First-principles data

Formula & Space group & Theory & Electron mass (at 6° from c) [m_e] & Electron mass (along b) [m_e] & Electron mass (at 6° from the normal to the bc plane) [m_e] \\
\hline
monoclinic barium actinium aluminum sulfide BaAcAlS₄ & #11 & r²SCAN+rVV10 & 0.52 & 0.75 & 0.96 \\